{"formula": "rhombohedral Al4C3", "case": "(0001) slab", "xc": "r2SCAN", "surface energy [J/m²]": 1.22}
{"formula": "PtIn", "sg": "P63/mmc", "xc": "r2SCAN", "density [g/cm³]": 12.66, "energy above competing phases [meV/atom]": -34, "cohesive energy [eV/atom]": 4.67, "states at Fermi level [per eV per atom]": 0.30}
{"formula": "surface of H–Si(O)–CH2–Si–OCH3 dimers strained by +0.5%", "xc": "VASP (PBE, half hole)", "Si 2p shift of the left atom [eV]": 0.96, "Si 2p shift of the right atom [eV]": 1.07}
{"formula": "Lu2MgSe4", "sg": "Fd-3m", "xc": "r2SCAN+rVV10", "net moment [μB per atom]": 0.00}